compound; system; method; remark; E_CBM - E(-/+) [eV]; E(-/+) - E_VBM [eV]
N on O's site in amorphous InGaZnO4 of low density (5.24 g/cm³); at an O site originally bonded to Zn at 1.86 Å, Zn at 1.89 Å, In at 2.05 Å; HISS; "a learned potential made the glass; not checked against measurements, and a related check on crystals missed; one site in one model"; 1.30; 2.17